Ti24S25 in C2 | r2SCAN | enthalpy of formation: -1.62 eV per atom
Ti2Mo2Tc in R-3m | r2SCAN | calculated density: 8.33 g/cm^3 | energy above the convex hull of competing phases: -22 meV atom⁻¹ | E_coh: 5.70 eV per atom | N(EF): 0.61 per eV per atom
Ba5CuO(PO4)3 in P6_3/m | HSE06 | calculated bandgap energy: 4.21 eV
Sc2Ni12Ge7 in P-6 | r2SCAN | average energy of a set of vacancies: 1.04 eV
Ra3Ta4O12 in Im-3m | r2SCAN | volume: 14.3 Å^3/atom
Cd7Zn24GaPTe31 in R3m | HSEsol | volume: 28.9 Å^3/atom
post-perovskite CaPtO3 | r²SCAN+rVV10 | magnetic moment per atom: 0.00 μB per atom
Ta3Ga2N2 in P-6m2, (0001) surface, slab: large | r2SCAN | adsorption energy E_ads of H at the r2SCAN level: -0.64 eV